RPBE//r2SCAN+rVV10 run on bare Ru(0001), reaction Hf(OiPr)4 → Hf(OiPr)3* + OiPr* (Hf(OiPr)4 = tetraisopropoxohafnium), 1.57 nm² cell (remark: not checked against measurements) finished: ΔE_rxn (separated reactants → adsorbed products, surface annealed) = 0.68 eV
r2SCAN+rVV10 run on a-Si3N4 with an areal density of 4.3 per nm² for NH2 and 4.3 per nm² for NH, reaction N-H* + butanal → N-(butanal·H)*, 1.16 nm² cell (remark: not checked against measurements; includes a surface proton's move; its edge-sharing tetrahedra may be unusually reactive; one patch of a glass that a learned potential made; the slab has a lower form) finished: ΔE_rxn (separated reactants → adsorbed products, surface annealed) = -0.24 eV
r2SCAN+rVV10 run on a-SiO2 with an OH site density of 4.1 sites/nm², reaction SiMe(NMe2)3 → SiC7H21N3(H)* (in which the surface's O-H bond parts, with what it took from the surface in brackets; SiMe(NMe2)3 = tris(dimethylamino)(methyl)silane), 1.45 nm² cell (remark: not checked against measurements; one patch of a glass that a learned potential made; the reference surface relaxed to a lower form; the slab has a lower form) finished: final-state energy with products adsorbed, relative to reactants at infinite separation = -1.45 eV
RPBE//rev-vdW-DF2 run on the reaction Sc(N(CH3)2)3* → Sc(N(CH3)2)2* + N(CH3)2* on Al/Sc-terminated Al3Sc(111) (remark: this method puts whole depositions too far uphill) finished: reaction energy at infinite separation of the adsorbed species = 0.24 eV